Task: estimate the HSE result for C30H24CoN4O14 (space group P-1).
Answer: theoretical band gap 2.6 eV

Task: estimate the r²SCAN result for monoclinic TiTaS3 (space group P2_1/m).
Answer: resistivity times mean free path along worst axis 37.1 ×10⁻¹⁶ Ω m²

Task: estimate the r2SCAN+rVV10 result for monoclinic Na2CeYSe4 (space group P2/m).
Answer: site moments (Ce) 1.01 μB

Q: What does r²SCAN give for tetragonal Ba2RhAgGa (space group P4/nmm)?
A: The elastic constant (C11) is 69.6 GPa, the elastic constant (C12) is 31.2 GPa, the elastic constant (C13) is 10.8 GPa, the elastic constant (C33) is 18.1 GPa, the elastic constant (C44) is 6.3 GPa and the elastic constant (C66) is 30.7 GPa.